Q: What does DFT-HSE06 give for Ag4NiAu (#123) (cell parameters taken from Rh4NiAu)?
A: The calculated energy gap is 0.00 eV.

Task: estimate the rVV10 result for Mo3SSe5 (#156).
Answer: elastic tensor component C44 11.65 GPa and Poisson's ratio (Voigt–Reuss–Hill average) 0.259

Q: What does DFT-PBEsol give for RbSr2Ca3 (#123) (remark: doubtful)?
A: The unscreened plasma energy averaged over polarisation directions is 2.453 eV, the free-carrier plasma energy in the ab plane is 2.627 eV and the ab-plane ρ × λ is 26.89 10⁻¹⁶ Ω m².

Q: What does PET-OMAD-S (machine-learned potential) give for Ga3As3Te4Se2 (P-1)?
A: The E_form is -0.10 eV/atom.